{"formula": "Ag7Au2Cu", "sg": "Pm, No. 6", "xc": "HSE06", "E_form [eV atom⁻¹]": -0.02}
{"formula": "HfRuGe", "sg": "Cc", "case": "As substituting for Ge (next to 3 Hf and 6 Ru), 1 in 12", "xc": "PBEsol", "energy of substitution [eV]": -0.09}